Computed values

gaseous MgMe⁻, singlet, anion of: methylmagnesium by ωB97X-D3(BJ) => net Hirshfeld charge on the Mg atom -0.46 e, Hirshfeld charge of the methyl ligand -0.54 e
gaseous Mg(thd)⁺, singlet, cation of: (2,2,6,6-tetramethyl-3,5-heptanedionato)magnesium by ωB97X-D3(BJ) => net Hirshfeld charge on the Mg atom 1.07 e, Hirshfeld charge on the 2,2,6,6-tetramethyl-3,5-heptanedionato ligand -0.07 e
gaseous Mg(OH)(OMe)⁺, doublet, cation of: hydroxo(methoxo)magnesium by ωB97X-D3(BJ) => net Hirshfeld charge on the Mg atom 0.99 e, sum of Hirshfeld atomic charges over the OH ligand -0.33 e, total Hirshfeld charge of the OCH₃ ligand 0.34 e, Hirshfeld ρs(Mg) 0.02, Hirshfeld Nα − Nβ for the hydroxo ligand 0.00, Hirshfeld spin pop. on OMe 0.98
gaseous Mg(OH)(OtBu), name: (tert-butoxo)(hydroxo)magnesium by ωB97X-D3(BJ) => net Hirshfeld charge on the Mg atom 0.78 e, sum of Hirshfeld atomic charges over the OH ligand -0.39 e, Hirshfeld (stockholder) charge of the t-butoxy moiety -0.39 e